Computed values

the cubic ZrO2 (110)/SiO2 (100) (I-42d) heterojunction was studied in r2SCAN+rVV10 with HSE06 band edges, where its valence-band offset (film minus the substrate) equals 0.61 eV and its conduction-band offset (film minus the substrate) equals -2.22 eV.
Within HSE06, W in place of Ti at the interface of C49-TiSi2(010) on Si(001) (1.69×10¹⁴ per cm²) (remark: an idealized interface; the same calculation in r2SCAN failed its lab check) is found to have a Schottky barrier height for electrons of 0.49 eV and a p-type SBH of 0.66 eV.
Within r2SCAN+rVV10, AlGaAs2 (001) [zincblende (100)] covered by PrMg2 (100) is found to have a shortest nearest-neighbour distance across the interface of 2.56 Å and an interfacial dipole of -1.23 eV.
the InP/Hg0.25Mg0.75S0.0625Se0.9375 heterojunction, pseudomorphic on InP(110) was studied in HSE06 with spin–orbit coupling, where its valence-band offset (first layer minus the second layer) equals 0.722 eV, its computed E_g(first layer) equals 1.384 eV and its computed E_g(second layer) equals 2.207 eV.
P2/c InTaO4(110) on F-43m InAs(110) was studied in r2SCAN+rVV10, where its interface separation energy equals 0.63 J/m^2, its shortest nearest-neighbour distance across the interface equals 2.06 Å and its interfacial dipole equals 0.19 eV.
Within r2SCAN+rVV10 with HSE06 band edges, the PtSn2 (110)/PtS (110) contact (remark: this method failed a lab check: a barrier's change between two metals on one substrate) is found to have an electron barrier height of 0.83 eV and a hole barrier height of 0.73 eV.
Within r2SCAN with HSE06 band edges, the Si (111)–ZrSi interface, with S segregation (remark: this method failed its lab check) is found to have an electron barrier height of 0.40 eV and a hole barrier height of 0.72 eV.
Pnma Na2S5(011) on P21/c Bi2O3(010) was studied in r2SCAN+rVV10 with HSE06 band edges, where its valence-band offset (film minus the substrate) equals 0.54 eV.
AlCa on amorphous HfO2 was studied in r²SCAN (remark: a learned potential made the glass; this method failed a lab check: effective work function on HfO₂), where its gate electrode EWF equals 3.175 eV.
monolayer TiS3 on TaS2 was studied in r2SCAN+rVV10 with HSE06 band edges (remark: this method failed a lab check: a barrier's change between two contacts, against spectra), where its electron barrier height equals 0.927 eV and its hole barrier height equals 0.189 eV.
Within r2SCAN+rVV10, CsF (100) covered by cubic CdSe (110) is found to have an interface separation energy of 0.29 J/m^2, a shortest nearest-neighbour distance across the interface of 2.23 Å and an interfacial dipole of 2.29 eV.
Within r2SCAN+rVV10, AgMg (110) on a layered boron nitride-type BN (0001) substrate (remark: this method failed its lab check) is found to have a work of interfacial separation per unit area of 0.31 J/m^2, a work of adhesion (limited to the metal's work of cohesion) of 0.31 J/m^2 and a Young–Dupré contact angle of 136 °.
the MoSi2 (110)–1L GaTe interface was studied in r2SCAN+rVV10 with HSE06 band edges (remark: this method failed a lab check: a barrier's change between two contacts, against spectra), where its electron barrier height equals 0.438 eV and its hole barrier height equals 1.685 eV.
Within r2SCAN+rVV10, YOF (0001) covered by Pb (111) (remark: this method failed a lab check: work of separation) is found to have an interface separation energy of 0.32 J/m^2.
Within r2SCAN+rVV10 with HSE06 band edges, the NbO2 (100)/hexagonal MoTe2 (0001) heterojunction is found to have a valence-band offset (film minus the substrate) of -0.17 eV and a conduction-band offset (film minus the substrate) of 0.14 eV.
Within r²SCAN, amorphous La0.8Si0.2O0.97N0.42 on monolayer MoS2 (remark: a learned potential made the glass; this method failed its lab check) is found to have a gate insulator density ρ_ins of 5.677 g/cc and an electronic dielectric constant of the gate insulator of 4.624.